We ran r2SCAN on Sn at the bcc Mo Σ13 (510)[001] symmetric tilt boundary (solute concentration at the boundary of 1 atom/0.76 nm²) (remark: only its sign was checked against measurements) and found that its Rice-Wang change in cleavage work per impurity atom (negative when embrittling), impurity at its minimum-energy site on either cleaved surface is -1.76 eV and its solute-induced change in work of separation, with the solute at its most stable site on either fracture surface is -0.37 J/m².